DFT results

We ran GGA-PBEsol on stannite copper magnesium tin selenide and found that its density is 5.153 g/cm^3, its average nearest-neighbor distance is 2.440 Å, its lattice parameter a is 5.771 Å, its unit-cell parameter c is 11.34 Å and its ⟨d⟩ from the Mg site to its 4 NNs is 2.584 Å. In experiments on it, the density is 5.197 g/cm³ (tetragonal, polycrystal, calculated from X-ray cell) and a = 5.721, c = 11.435 Å (tetragonal).